{"compound": "TiNiGe", "space_group": "P4/nmm", "system": "Ta_Ti, 1 in every 8 substituted", "method": "HSE06", "N(E) within ~0.4 eV of EF [states/eV per atom]": 0.353}
{"compound": "BaCuAs", "space_group": "P6_3/mmc", "system": "Cu_i (q = 0), supercell of 24 atoms", "method": "r²SCAN", "N(E) within ~0.4 eV of EF [states/eV per atom]": 0.255}
{"compound": "AgAl5", "space_group": "P3m1", "method": "LAK", "N(E) within ~0.4 eV of EF [states/eV per atom]": 0.336}
{"compound": "RhAu2Bi4", "space_group": "C2/m", "method": "HSE06", "N(E) within ~0.4 eV of EF [states/eV per atom]": 0.393}